Computed values

r2SCAN meta-GGA gives GdPd2Au2 (C2/m) a net magnetic moment μ of 1.45 μB/atom.
r2SCAN meta-GGA predicts that RbFe$_2$Se$_3$ (Cmcm, orthorhombic) has a net magnetic moment μ of 0.00 μB/atom.